DFT results

1. LuVO3 [Pnma], at 10 GPa: r2SCAN meta-GGA volume per atom 10.5 Å3/atom
2. AsCaO3 [R-3]: SevenNet-l3i5+D3(BJ) (machine-learned potential) ΔH_f -2.00 eV/atom
3. Cs3S4Ta [I-42m]: MN15-L average electron effective mass 0.87 m_0
4. Sb4SSe5 [C2/m], -3.6% biaxial strain in the (001) plane: r2SCAN meta-GGA near-Fermi-level density of states (DOS, window half-width ≈ 0.2 eV) 0.200 states/eV per atom, strain energy 11.29 meV atom⁻¹, mean in-plane stress σ_∥ (positive = tensile) -1.880 GPa
5. C3Si5 [P-4m2], lattice fixed to that of Ge5C3: r2SCAN meta-GGA spectral reflectance at 589 nm 27.74 %, refractive index at 589 nm 3.070, extinction coefficient κ (λ = 589 nm) 0.655, refractive index at 193 nm 1.478, extinction coefficient κ (λ = 193 nm) 2.872
6. Ti2SnPtS8 [P3m1]: DFT-LDA (remark: doubtful: the gap is so narrow that the bands may be crossed or inverted) calculated E_g 0.11 eV
7. SiTi5 [Cmmm]: DFT (PBEsol) (remark: doubtful: it relaxed to a cell whose proportions differ from the given one's by over 8%) near-Fermi-level density of states (DOS, window half-width ≈ 0.2 eV) 1.347 states/eV per atom, VRH shear modulus G 43.48 GPa, Young's modulus (Voigt–Reuss–Hill average) 117.4 GPa, ν_H 0.351, speed of sound (longitudinal, polycrystalline) 6.308 km/s, speed of sound (shear waves, polycrystal) 3.026 km/s
8. FeHf2Si [Pmmn]: HSE06 hybrid DFT near-Fermi-level density of states (DOS, window half-width ≈ 0.2 eV) 0.451 states/eV per atom, spin polarisation in the vicinity of the Fermi level -3.72 %, maximum atom-resolved spin moment 2.676 μB
9. YbBr2 [P-3m1]: TM average electron effective mass 0.33 m_0
10. Sn2Ta [P6422]: DFT (PBEsol) ΔH_f 0.01 eV/atom
11. BFe3 [I-42m], -1.2% isotropic strain within the (100) plane: HISS near-Fermi-level density of states (DOS, window half-width ≈ 0.4 eV) 0.244 states/eV per atom, spin polarisation in the vicinity of the Fermi level -27.65 %, maximum atom-resolved spin moment 2.971 μB
12. Ag2Bi2ZrO4Se2 [I4/mmm], -0.75% biaxial strain in the (001) plane: HSE06 hybrid DFT lowest photon energy hν with α ≥ 10 μm⁻¹ 2.191 eV, spectral reflectance at 589 nm 34.29 %, refractive index at 589 nm 3.812, refractive index at 193 nm 1.830, extinction coefficient κ (λ = 193 nm) 2.015